Simulation summary

| formula | symmetry | system | theory | remark | change in energy per interstitial if begun instead on the site that a learned potential chose [eV] |
|---|---|---|---|---|---|
| IrAl | Pm-3m, No. 221 | N atoms randomly occupying interstitial sites, 2.8 per 100 host sites, initial site from a DFT search | GGA-PBEsol | the interstitials may not be on their most stable site; many interstitials left their starting site | 0.03 |